Calculated properties

At the r²SCAN level, Co$_{4}$NiPt$_{4}$Cu (space group #8) (at 4.5 GPa) shows a volume of 12.7 Å³ per atom.

According to PBEsol, Cd3SnSSe3 (space group Cm) has a formation energy of -0.48 eV per atom.

At the HSE06 level, Ba$_{2}$HfSe$_{4}$ (space group #11) (shear strain of +3.38% between the [100] and [010] directions) shows a mean distance to the nearest neighbour of 2.712 Å, a shortest distance from Ba to its first shell of neighbours of 3.284 Å and a longest distance from Ba to its first shell of neighbours of 3.955 Å.

According to PBEsol, V2Cr3 (space group I4/mmm) has a volume of 11.7 Å³ per atom.

At the r²SCAN level, Co$_{2}$Pt$_{2}$NiAl$_{5}$ (space group #38) (uniaxial strain ∥ [010]: +1.2%) shows a density of states within about 0.2 eV of the Fermi level of 0.404 states/eV per atom and a spin polarisation near the Fermi level of -13.63 %.

At the HSE06 level, Cs$_{2}$BaCd$_{2}$Se$_{4}$ (space group #12) (in the unit cell of Cs$_{2}$BaCd$_{2}$Te$_{4}$) shows a mean distance to the nearest neighbour of 2.974 Å and a mean distance from the Se site to its first shell of neighbours of 2.748 Å.

According to PBEsol, K$_{3}$Cd$_{2}$F$_{7}$ (space group #139) (in the unit cell of K$_{3}$Zn$_{2}$F$_{7}$) has a median energy of the optical transitions of 14.25 eV.

At the r²SCAN level, HfZrTi$_{2}$Ge$_{8}$ (space group #25) shows a volume of 17.0 Å³ per atom.

At the r²SCAN level, In$_{3}$Ga$_{3}$N$_{3}$PAs$_{2}$ (space group #1) (at 3 GPa) shows a volume of 18.0 Å³ per atom.

According to SevenNet-0 (machine-learned potential), TiMoCu$_{4}$Ag$_{2}$ (space group #115) has a bulk modulus of 122 GPa.

According to PET-OMat-S (machine-learned potential), BaAu2P2 (space group I4/mmm) (remark: without LO-TO splitting) has a highest zone-center phonon frequency of 259 cm⁻¹.

According to LDA+U, Eu2H3Cl (space group P-3m1) (+0.8% biaxial strain in the (0001) plane) has a net magnetic moment of 2.33 μB per atom.

According to r²SCAN, SiPd$_{2}$ (space group #139) (shear strain of +1.12% between the [100] and [001] directions) (remark: doubtful) has a mean Fermi velocity of 8.275 10⁵ m/s.

According to GFN1-xTB (tight binding), In$_{4}$NPAs$_{2}$ (space group #156) has an elastic constant C44 of 4.63 GPa, a Poisson's ratio (Hill average) of 0.408, a Vickers hardness (empirical estimate) of 1.680 GPa, a longitudinal speed of sound in a polycrystal of 3.607 km/s, a transverse speed of sound in a polycrystal of 1.420 km/s and an elastic Debye temperature of 164.7 K.

According to r2SCAN+rVV10, LiLuRhSb (space group #216) (in the unit cell of LiScRhSb) has a mean electron effective mass of 0.37 electron masses.

At the MACE-MPA-0 (machine-learned potential) level, YZr$_{7}$ (space group #71) shows a shear modulus (Hill average) of 35.13 GPa, a Young's modulus (Hill average) of 91.69 GPa, a Poisson's ratio (Hill average) of 0.305, a longitudinal speed of sound in a polycrystal of 4.477 km/s, a transverse speed of sound in a polycrystal of 2.371 km/s and an elastic Debye temperature of 272.9 K.

According to PBEsol, PtFe$_{15}$ (space group #221) (uniaxial strain ∥ [001]: +0.5%) has a volume of 11.3 Å³ per atom.

At the r²SCAN level, NiFe$_{2}$Se$_{4}$ (space group #12) (-2.25% equibiaxial strain in (001), other strain components zero) (remark: doubtful) shows a mean distance to the nearest neighbour of 2.438 Å, a shortest distance from Fe to its first shell of neighbours of 2.414 Å and a longest distance from Fe to its first shell of neighbours of 3.005 Å.

At the PBEsol level, Pt2Ni (space group P-3m1) shows a reflectance at 589 nm of 72.16 %, a refractive index at 589 nm of 2.230, a refractive index at 193 nm of 1.448 and an extinction coefficient at 193 nm of 1.353.

At the PBEsol level, Ni$_{3}$Cu$_{5}$ (space group #99) shows a formation energy of 0.02 eV per atom.

According to WC, PbSrInSbO6 (space group F-43m) (remark: doubtful) has a hole mass (harmonic mean over directions) of 1.195 m_e.

According to r²SCAN, SrZnF4 (space group I41/a) (+0.5% biaxial strain in the (100) plane) has a median energy of the optical transitions of 14.29 eV, an energy relative to the unstrained cell of -0.015 meV/atom and a mean in-plane stress, positive in tension of 0.318 GPa.

At the PET-OMat-S (machine-learned potential) level, HfNbV$_{2}$N$_{4}$ (space group #123) shows a lowest optical phonon at the zone centre (negative if imaginary) of -67.71 cm⁻¹.

According to HSE06, chalcopyrite CuBSe$_{2}$ (at 6 GPa) has a mean electron effective mass of 0.38 electron masses.